Calculated properties

[transition-state theory on rev-vdW-DF2//r²SCAN+rVV10] hydroxylated anatase TiO2(001), with 4.7 terminal OH per nm², reaction O-H* + TiBr4 → O-TiBr3* + HBr (first ligand exchange), 1.28 nm² cell (remark: r2SCAN+rVV10 missed its lab check on barriers; a lower path may exist; other bonds change too): log10 of the rate constant of crossing the barrier in s⁻¹ (from the adsorbed state, 100 °C) = 3.5, log10 of the rate constant of crossing the barrier in s⁻¹ (from the adsorbed state, 200 °C) = 5.5, log10 of the rate constant of crossing the barrier in s⁻¹ (from the adsorbed state, 300 °C) = 6.8, log10 of the rate constant of crossing the barrier in s⁻¹ (from the adsorbed state, 400 °C) = 7.7
[binary-encounter-Bethe (BEB) theory on G0W0 levels//ωB97X-D3(BJ)] gaseous Sb(NMe2)2, name: bis(dimethylamido)antimony (remark: not checked against measurements): total electron-impact ionization cross section at 8 eV = 0.339 Å², total electron-impact ionization cross section at 10 eV = 1.28 Å², total electron-impact ionization cross section at 12 eV = 2.54 Å², total electron-impact ionization cross section at 15 eV = 4.91 Å², total electron-impact ionization cross section at 20 eV = 9.91 Å², total electron-impact ionization cross section at 30 eV = 16.8 Å²
[CCSD(T)//ωB97X-D3(BJ)] gas-phase ion-pair formation e⁻ + HfCl2(NEtMe) → HfCl(NEtMe)⁺ (rearranged) + Cl⁻ + e⁻ (remark: not checked against measurements): thermochemical threshold energy at 0 K = 7.85 eV
[r²SCAN+rVV10] Si0.5Ge0.5(100)-(2×1), with one Cl on each dimer atom, etch step Cl(g) → Cl (on its neighbour Si), with none of the surface's bonds parted (the first reaction of Cl• near the Ge-Si back bond of (*Si)2(*SiCl)GeCl), near the site: one Si atom starts bonded to Si at 2.35, Ge at 2.38, Ge at 2.40, Ge at 2.40 Å, 1.22 nm² cell (remark: its electronic state is in doubt; one random arrangement of the alloy): length of the new Si-Cl bond in the product = 2.14 Å
[HSE06] oxygen vacancy near the GeO2/Ge(110) interface, z = 0.3 Å into a-GeO2 (z = 0 at interface 1), bonding neighbors: 2 Ge (remark: one site in one model; shallow levels aren't counted): stable charge across the gap of Ge = 0.00 e
[HSE06] HfZrO4 (hafnium zirconate) (Pc), Ga–N complex (Ga_Hf–N_O), polar orthorhombic phase, Hf and Zr in alternate (001) planes, charge +1, spin 1/2, on the O site with 2 Hf and 1 Zr at a mean 2.11 Å, about C1 symmetry, nucleus: O with 2 Zr at 2.03 to 2.16 Å and 1 Hf at 2.10 Å, 2.61 Å from the atom with the most spin: isotropic ¹⁷O hyperfine coupling a = -9.15 MHz, axial ¹⁷O hyperfine coupling b (A∥ = a + 2b) = -5.16 MHz, quadrupole coupling eQVzz/h of ¹⁷O = 1.73 MHz, field-gradient asymmetry η = 0.27, net spin on the atom (in its Voronoi cell) = 0.030 electrons, net s spin on the atom (in its PAW sphere) = 0.001 electrons
[r²SCAN+rVV10//rev-vdW-DF2] AlClF2* → AlClF* + F* on the Al-terminated NiAl(100) surface (remark: the same calculation in rev-vdW-DF2 missed its lab check): activation barrier from the adsorbed reactant = 0.58 eV, energy of the transition state relative to the gas-phase reactant = -2.50 eV
[PBEsol] amorphous InGaZnO4 surface with 6.9 OH groups per nm², band of the O-H stretch of OH bonded to Al and Zn (one mode per cell) at the reacting site after the step O-AlCl2* + H2O → O-AlCl(OH)* + HCl (earlier: AlCl3 monomer binds at O-H and loses Cl as HCl), supercell cross-section 1.2 nm² (remark: not checked against measurements; one small patch, and a learned potential made the glass; the product may have lower forms): infrared intensity (per cell, field normal to the surface) = 0.6 km/mol
[ωB97M-V/SMD//B3LYP-D4] first transition state in the aqueous cleavage of the Si-O bond of Si(CH=CH2)(CH3)2-OSiH3 (a cluster model of a silylated oxide or low-k film) by F⁻, 3 further explicit waters, etchant at 1 mol/L, associative path; at this point: Si-F forms: Si-O Wiberg bond order (bond to the leaving group) = 0.57, intrinsic atomic orbital charge on the central Si = 1.51 e, intrinsic atomic orbital charge on the leaving O = -1.01 e, Si-F Wiberg bond order (forming bond) = 0.15
[RPBE at r²SCAN's lattice] α-quartz germanium oxide, Al–N complex (Al_Ge–N_O), C1 geometry, q = +1: bond length N-O (at the defect) = 1.342 Å
[r²SCAN+rVV10] amorphous Al2O3 with 7.2 OH per nm², C atom (bonded to 4 C; one of 2 alike) of intact adsorbed 2,2,6,6-tetramethyl-3,5-heptanedione (enol), coverage 0.45 per nm² (remark: one small patch, and a learned potential made the glass; the surface is metastable, as it has a lower form): shortest bond length C-C = 1.52 Å, longest bond length C-C = 1.54 Å, height above the adsorbate-free surface's top heavy atom = 1.9 Å
[rev-vdW-DF2] elementary step SiH2Cl2* → SiHCl2* + H* on NiSi(111) (Ni/Si termination) precovered with 1.9 cyclopentadienyl (Cp) per nm², cell cross-section 1.54 nm^2 (remark: this method missed its lab check on clean surfaces' barriers; an adsorbed state may be short-lived; getting through the layer probably has a higher barrier; no saddle, as the path falls straight to the products; the top lies below the separated reactants or products): energy of the proposed path's top above the adsorbed reactant = -0.01 eV
[PBEsol on HSE06 geometries] HfSiO4 (I41/amd), F on O's site next to P on Si's site, charge +1, spin 1/2, about Cs symmetry, nucleus: O with 1 P at 1.54 Å and 2 Hf at 2.26 Å, 1.54 Å from the atom with the most spin (remark: this charge is never the stable one): isotropic ¹⁷O hyperfine coupling a = -55.2 MHz, axial ¹⁷O hyperfine coupling b (A∥ = a + 2b) = -14.1 MHz, quadrupole coupling eQVzz/h of ¹⁷O = -4.89 MHz, net spin on the atom (in its Voronoi cell) = 0.083 electrons
[ωB97M-V/SMD//B3LYP-D4 with 12 explicit outer waters and a learned potential's vibrations] aqueous conversion of [Co(C4H13N3)(H2O)3]²⁺ (octahedral, quartet, ligand bound by 3 amine N) to [Co(C4H13N3)(H2O)3]²⁺ (octahedral, doublet, ligand bound by 3 amine N), ligand, in any protonation state: diethylenetriamine (remark: not checked against measurements; unsure by about 10 kJ/mol): standard Gibbs energy change at 25 °C = 35.0 kJ/mol
[RPBE ΔSCF on r²SCAN+rVV10 geometries] Ru(0001), with a full layer of H in fcc hollows, N atom (bonded to 2 C and Si; N-C 1.46 to 1.47 Å, N-Si 1.72 Å) of intact adsorbed SiH2(NEt2)2, coverage 0.63 per nm² (remark: not checked against measurements; at best metastable, as a reacted form is lower): core-level N 1s binding-energy shift (relative to N bonded to 2 C and Si in gaseous SiH2(NEt2)2, after adding the adsorbate-free surface's work function) = -0.58 eV
[r²SCAN] non-crystalline In–Ga–Zn oxide with [In]:[Ga]:[Zn] = 1:3:2, O atom (bonded to 2 Ga and 1 Zn; 4.00 Å from the defect) at an O vacancy with one H 2.6 Å away (charge -1; as H on metal; the missing O was bonded to 1 Ga and 3 Zn; the metals nearest to the vacant site are Ga at 1.5 Å, Zn at 1.7 Å, Zn at 1.8 Å, Zn at 3.0 Å and Ga at 3.3 Å) (remark: such values missed their lab check; a learned potential made the glass; metals trap two of the electrons, and in HSE06 such forms are almost never as stable as charge +1): quadrupole coupling C_Q of ¹⁷O = 5.83 MHz, field-gradient asymmetry η = 0.37